First-principles data

SevenNet-l3i5 (machine-learned potential) predicts that SrBaZnN2 (I4mm) has a lowest optical phonon at the zone centre (negative if imaginary) of 61.87 cm⁻¹.
HSE gives MgZr2Al (P4/mmm, tetragonal) a lowest optical phonon at the zone centre (negative if imaginary) of 152.4 cm⁻¹.
PET-MAD-S 1.6 (machine-learned potential) predicts that CaZnSn (C2/m, monoclinic) has a lowest optical phonon at the zone centre (negative if imaginary) of 71.19 cm⁻¹.
GGA-PBEsol predicts that ordered Mg0.4Zn0.6O (Cm, monoclinic) has a lowest optical phonon at the zone centre (negative if imaginary) of 105.2 cm⁻¹, a mean electronic relative permittivity of 4.062 and a long-wavelength refractive index (mean over directions) of 2.015.
HSE gives Zn2CdHgS3Se (Pm) a lowest optical phonon at the zone centre (negative if imaginary) of 31.89 cm⁻¹.
GGA-PBEsol predicts that ordered Mg0.25Cd0.25Zn0.5S (R3m, rhombohedral) (-2.4% strain applied along the [11-20] axis) has a lowest optical phonon at the zone centre (negative if imaginary) of 39.92 cm⁻¹, a mean electronic relative permittivity of 5.651 and a long-wavelength refractive index (mean over directions) of 2.377.
r²SCAN gives α-BaHfP2O8 (-0.75% strain applied along the [001] axis) a lowest optical phonon at the zone centre (negative if imaginary) of 47.18 cm⁻¹, a mean electronic relative permittivity of 2.835 and a long-wavelength refractive index (mean over directions) of 1.684.
HSE06+D3 gives beryllium selenide (P4/nmm, tetragonal) (+1% strain applied along the [100] axis) a lowest optical phonon at the zone centre (negative if imaginary) of 135.7 cm⁻¹.
rVV10 predicts that Hf2TiSe6 (R-3, rhombohedral) (+3% equibiaxial strain in (0001), other strain components zero) has a lowest optical phonon at the zone centre (negative if imaginary) of 20.12 cm⁻¹.
MACE-MPA-0 (machine-learned potential) gives HfTi2C3 (P3m1, trigonal) (remark: doubtful) a lowest optical phonon at the zone centre (negative if imaginary) of 110.2 cm⁻¹.
PET-OMat-S+D3(BJ) (machine-learned potential) gives Cd2ZnSeTe2 (I-4m2, tetragonal) (under +2.4% shear between [001] and [100]) a lowest optical phonon at the zone centre (negative if imaginary) of 36.36 cm⁻¹.
PET-OMat-S (machine-learned potential) gives Cu2HgSnSTe3 (Cm, monoclinic) (P = 4.5 GPa) a lowest optical phonon at the zone centre (negative if imaginary) of 36.41 cm⁻¹.
GGA-PBEsol gives Ti4ZnInN2 (P-6m2, hexagonal) a lowest optical phonon at the zone centre (negative if imaginary) of 78.62 cm⁻¹.
r²SCAN+D3(BJ)-ATM gives strontium aluminum niobate (Fm-3m, cubic) a lowest optical phonon at the zone centre (negative if imaginary) of 40.76 cm⁻¹, a mean electronic relative permittivity of 4.238, a long-wavelength refractive index (mean over directions) of 2.059 and a birefringence (extraordinary less ordinary index) of 0.000.
HSE predicts that α-stannous sulfide (-1.5% strain applied along the [010] axis) has a lowest optical phonon at the zone centre (negative if imaginary) of 38.02 cm⁻¹.
MACE-MPA-0 (machine-learned potential) gives NiAg2In (I4/mmm, tetragonal) (at the lattice parameters of AuAg2In) a lowest optical phonon at the zone centre (negative if imaginary) of 36.47 cm⁻¹.
HSE gives Pb2ZrTiO6 (Cm) a lowest optical phonon at the zone centre (negative if imaginary) of 32.72 cm⁻¹.
r²SCAN gives CaNiZnAl2 (I4mm, tetragonal) a lowest optical phonon at the zone centre (negative if imaginary) of 129.5 cm⁻¹.
r²SCAN gives GaInAsBi (P3m1, trigonal) (at the lattice parameters of GaInAsSb) a lowest optical phonon at the zone centre (negative if imaginary) of 16.78 cm⁻¹.
SG4 predicts that CuZnIn (F-43m, cubic) has a lowest optical phonon at the zone centre (negative if imaginary) of 135.3 cm⁻¹.
r²SCAN predicts that Cs3ClBr2 (P-3m1, trigonal) has a lowest optical phonon at the zone centre (negative if imaginary) of 39.04 cm⁻¹.
PET-OMat-S (machine-learned potential) predicts that Cu2HgBrCl2I (P1, triclinic) (+0.8% (001) biaxial strain) has a lowest optical phonon at the zone centre (negative if imaginary) of 32.36 cm⁻¹.
PET-MAD-S 1.6+D3(BJ) (machine-learned potential) gives ordered In1.5Ga0.5NAs (Cm, monoclinic) (+1% (010) biaxial strain) a lowest optical phonon at the zone centre (negative if imaginary) of 55.07 cm⁻¹.
GFN1-xTB (tight binding) predicts that titanium(II) selenide (P-6m2, hexagonal) has a lowest optical phonon at the zone centre (negative if imaginary) of 194.6 cm⁻¹.